GaN, point defect Ta$_\text{i}$, most stable geometry for each charge state by DD-r²SCAN (remark: the same atoms are lower as another defect; not checked against measurements) → lowest eigenvalue of the elastic dipole tensor in charge state +3, with the Fermi level at the VBM (positive for lattice expansion) 20.6 eV, elastic dipole tensor, middle principal component, q = +3, E$_F$ at VBM, positive if the defect expands the lattice 33.3 eV, P$_1$ in the +3 charge state for E$_F$ = E$_v$ (elastic dipole principal values ordered P$_1$ ≥ P$_2$ ≥ P$_3$, positive for dilatation of the crystal) 33.6 eV
diamond cubic Si (Fd-3m), interstitial B, in its lowest form at each charge by DD-r²SCAN → lowest eigenvalue of the elastic dipole tensor in charge state +1, with the Fermi level at the VBM (positive for lattice expansion) -3.9 eV, elastic dipole tensor, middle principal component, q = +1, E$_F$ at VBM, positive if the defect expands the lattice -1.2 eV, P$_1$ in the +1 charge state for E$_F$ = E$_v$ (elastic dipole principal values ordered P$_1$ ≥ P$_2$ ≥ P$_3$, positive for dilatation of the crystal) -1.2 eV
rutile SnO$_2$ (P4$_2$/mnm), point defect C$_\text{O}$, most stable geometry for each charge state by HSE06 (remark: not checked against measurements) → lowest eigenvalue of the elastic dipole tensor in charge state +2, with the Fermi level at the VBM (positive for lattice expansion) 1.1 eV, elastic dipole tensor, middle principal component, q = +2, E$_F$ at VBM, positive if the defect expands the lattice 8.0 eV, P$_1$ in the +2 charge state for E$_F$ = E$_v$ (elastic dipole principal values ordered P$_1$ ≥ P$_2$ ≥ P$_3$, positive for dilatation of the crystal) 20.9 eV
monoclinic Ga$_2$O$_3$, point defect Sn$_\text{i}$, lowest-energy state along the hop path by r2SCAN (remark: a rival form or path lies close; not checked against measurements) → lowest eigenvalue of the elastic dipole tensor in charge state +2, with the Fermi level at the VBM (positive for lattice expansion) 22.5 eV, elastic dipole tensor, middle principal component, q = +2, E$_F$ at VBM, positive if the defect expands the lattice 30.3 eV, P$_1$ in the +2 charge state for E$_F$ = E$_v$ (elastic dipole principal values ordered P$_1$ ≥ P$_2$ ≥ P$_3$, positive for dilatation of the crystal) 33.6 eV